Calculated properties

tetragonal Al₃Ni₃Co₂ (P4/mmm, #123) / PBEsol / minimum optical phonon frequency ω_min at the Γ point (imaginary modes negative): 118.1 cm⁻¹
triclinic C₂₂H₁₅F₂O₆P (P1, #1) / MGGAC (remark: doubtful) / electron effective mass: 7.24 m0
orthorhombic NiP (Cmcm, #63) / SG4 / near-Fermi-level density of states (DOS, window half-width ≈ 0.4 eV): 0.477 states/eV per atom
trigonal S (P3₁21, #152) / PET-MAD-S 1.6 (machine-learned potential) / minimum optical phonon frequency ω_min at the Γ point (imaginary modes negative): 96.20 cm⁻¹
rhombohedral Ce₂SeH₄ (R3̄m, #166) / PBEsol / atomic volume: 13.5 Å^3/atom
orthorhombic WPbO₃ (Cmmm, #65) / PBEsol / near-Fermi-level density of states (DOS, window half-width ≈ 0.4 eV): 0.412 states/eV per atom
Rb4KNaBi2 (P-6m2) / r2SCAN (remark: doubtful: the gap is so narrow that the bands may be inverted) / harmonic average of the effective mass of holes over crystal directions: 1.306 m0
monoclinic Ni₂Pd (C2/m, #12), in the CoNi₂ lattice / PBEsol+DMFT / maximum long-time d-shell magnetic moment in the paramagnetic phase: 0.341 μB / maximum instantaneous local moment of a d shell: 1.029 μB / mass enhancement factor: 2.044
trigonal Hg₅MgTe₆ (P3m1, #156), +0.5% [112̄0] uniaxial strain / PBEsol / atomic volume: 34.5 Å^3/atom
orthorhombic LaCa₃Se₄ (Cmmm, #65) / vdW-DF2 / near-Fermi-level density of states (DOS, window half-width ≈ 0.2 eV): 0.308 states/eV per atom
monoclinic ordered Cu₂CdSn₀.₅Si₀.₅SSe₃ (Cm, #8), +2% [001] uniaxial strain / rev-vdW-DF2 (remark: doubtful: the gap is so narrow that the bands may be crossed or inverted) / calculated direct band gap: 0.066 eV
rhombohedral NbTi₃C₂N₂ (R3̄m, #166), pressurized to 12 GPa / SOGGA / calculated Eg: 0.00 eV
trigonal GaFeRbF₆ (P312, #149), shear strain of +1.2% between the [0001] and [11̄00] directions / PBEsol+SOC / largest single-site spin moment (m_max): 3.648 μB / magnitude of the largest atomic orbital magnetic moment: 0.023 μB
ZrAl3-type Pd3In (I4/mmm), +1.5% uniaxial strain along [001], other dimensions held / r2SCAN / E_strained − E_unstrained: 2.105 meV atom⁻¹ / σ (uniaxial, tension positive): 2.829 GPa
tetragonal Ni₂AuCuCo (P4mm, #99), -1.6% biaxial strain parallel to (001) / LDA / magnetic moment: 0.48 μB/atom
cubic AlSrBr₆ (Fm3̄m, #225) / MACE-MPA-0 (machine-learned potential) / aggregate compressional wave velocity VP: 3.028 km s⁻¹ / aggregate shear-wave velocity VS: 1.436 km s⁻¹ / Debye temperature (elastic): 136.5 K
HfZrGe2O8 (C2/m) / PBEsol / electron effective mass: 0.35 m0
Ru2CuAl6 (C2/m), at 2.5 GPa / SCAN / near-Fermi-level density of states (DOS, window half-width ≈ 0.2 eV): 0.185 states/eV per atom
monoclinic C₁₃H₁₀N₄O₅ (C2, #5), -3% biaxial strain parallel to (010) / r²SCAN+D3(BJ)-ATM (remark: doubtful) / electron effective mass: 3.46 m0
tetragonal AlFe₄Si₃ (P4/mmm, #123), -0.8% biaxial strain parallel to (100) / PBEsol / calculated Eg: 0.00 eV
monoclinic MgPbSn₄Se₆ (C2/m, #12) / PBEsol / reflectance (589 nm): 59.30 % / refractive index at 589 nm: 4.946 / k at 589 nm: 3.641 / refractive index at 193 nm: 1.367 / k at 193 nm: 1.765
tetragonal Zn₄Ag₄Li (I4/mmm, #139) / HSE06 / calculated Eg: 0.00 eV
orthorhombic PbCO₃ (Pmmn, #59), pressurized to 4 GPa / r²SCAN+rVV10 / electron effective mass: 1.30 m0
trigonal Si₅Ge₆C (P3m1, #156), ε = +1.5% along [0001], all other strain components zero / SCAN / calculated Eg: 0.00 eV